LDA predicts that GaScAl2N4 (space group Cm) (remark: doubtful: it includes the strain energy of another functional's geometry) has an energy of mixing from GaAl3N4 and GaSc3N4 in the C2/m structure of 42.73 meV/atom.